Computed values

According to r²SCAN+rVV10+SOC, CuTi₂Ge in P4/mmm ((001) plane strained biaxially by -0.5%) has a density of electronic states g(E) within roughly 0.2 eV on either side of the Fermi level of 0.916 states/eV per atom, a mean Fermi velocity ⟨vF⟩ of 2.755 10⁵ m/s, a total energy per atom referenced to zero strain of 0.233 meV atom⁻¹ and an average in-plane stress (tensile positive) of -0.598 GPa.
At the SG4 level, CuAu in P2₁3 shows a density of electronic states g(E) within roughly 0.2 eV on either side of the Fermi level of 0.360 states/eV per atom.
According to HISS, V₂TaSiC₄ in P3m1 (+2% biaxial (10-10) strain at constant perpendicular cell length) has a density of electronic states g(E) within roughly 0.2 eV on either side of the Fermi level of 0.385 states/eV per atom, a total energy per atom referenced to zero strain of 15.01 meV atom⁻¹ and an average in-plane stress (tensile positive) of 10.01 GPa.
At the HSE level, Ge₂Sn₇C in R3m shows a density of electronic states g(E) within roughly 0.2 eV on either side of the Fermi level of 0.109 states/eV per atom.